Simulation summary

| crystal | symmetry | case | functional | result |
|---|---|---|---|---|
| rhombohedral ordered In0.5Ga0.5Se | R3m | - | HSE | calculated minimum vertical gap between the valence and conduction bands 1.27 eV |
| trigonal GaZnCaSiP | P3m1 | - | HSE | calculated minimum vertical gap between the valence and conduction bands 0.66 eV |
| triclinic HfLuO3F | P-1 | - | r2SCAN, of the electrons alone, at long wavelengths | refractive index 1.953; optical anisotropy Δn 0.089 |
| rhombohedral Ag2GeWO6 | R-3 | - | r²SCAN | atomic volume 10.9 Å³/atom |
| rhombohedral cesium strontium iodide | R-3 | - | r2SCAN+rVV10 | atomic volume 52.1 Å³/atom |
| cubic STO | - | - | r²SCAN | magnetization M 0.00 μB per atom |
| SrHfB2O6 | R-3 | temperature: 300 | Boltzmann equation in PET-MAD (on a structure that the potential relaxed and DFT didn't) | mean lattice thermal conductivity κ_L at 300 K (BTE, machine learning potential) 4.30 W/m·K; MLIP-BTE lattice thermal conductivity κ_L in the best-conducting direction at 300 K 4.50 W/m·K; LTC in the most thermally resistive direction at 300 K from the phonon Boltzmann equation with MLIP force constants 4.00 W/m·K; anisotropy factor κ_lat(max)/κ_lat(min) at T = 300 K from the BTE with MLIP force constants 1.13; average isotopically pure lattice thermal conductivity at 300 K (BTE, machine-learning potential) 4.40 W/m·K; mean relative phonon linewidth at 300 K (BTE, machine-learning potential) 2.3 % |
| BaCuP | P-6m2 | - | r²SCAN | calculated bandgap 0.15 eV |
| trigonal Po2TeO6 | P-3m1 | - | r2SCAN, averaged at 300 K | average hole effective mass 1.41 m₀ |
| rhombohedral Ti2CO2 | R-3m | - | vdW-DF3-opt2 | ΔE_f -2.20 eV per atom |
| monoclinic ordered HgI0.5Br1.5 | C2 | - | HSE | calculated bandgap 2.37 eV |
| tetragonal ThLuSe4 | P4mm | - | r2SCAN, from the Fermi surface | direction-averaged plasma frequency 4.14 eV |